Calculated properties

HSE06 run on EuInI3 (No. 63) finished: calculated least direct gap = 2.82 eV, calculated band gap with spin-orbit coupling = 2.52 eV
r2SCAN+rVV10 run on CuC3NH4I (No. 2) finished: bulk modulus = 19 GPa